First-principles data

Task: estimate the HSE06 result for the hafnium-fluorine pair (Hf$_{In}$–F$_{i}$) in bixbyite indium oxide (Ia$\bar{3}$, no. 206) (charge +1, spin 1/2, on the In site with 6 O at a mean 2.19 Å, about C1 symmetry, nucleus: In with 6 O at 2.11 to 2.24 Å, 4.61 Å from the atom with the most spin) (remark: a lower, rearranged state exists).
Answer: ¹¹⁵In nuclear quadrupole coupling constant 110 MHz, EFG asymmetry parameter η 0.84, spin density integrated over the atom's Voronoi cell 0.000 electrons, s-orbital spin population in the atom's PAW sphere -0.001 electrons and N$_d$↑ − N$_d$↓ in the atom's PAW sphere 0.001 electrons